1. Al6CuAg2 (P-3m1, #164): PBEsol incompressibility 97 GPa
2. ZrVCo (Imma): MACE-MPA-0 (machine-learned potential) incompressibility 154 GPa